| Compound | Theory | Remark | Migration barrier along the easiest direction, referenced to bulk [eV] | Migration barrier in the easiest direction minus the bulk's, plus the segregation energy [eV] |
|---|---|---|---|---|
| diffusion of the pair of substitutional Si and a vacancy on Ni sites along the Σ5 (310)[001] symmetric tilt grain boundary in CsCl-type NiAl | PBEsol | not checked against measurements; a path might leave an antisite behind; the defect's lowest form includes an antisite, and might come apart; a lower path may exist | -1.53 | -3.11 |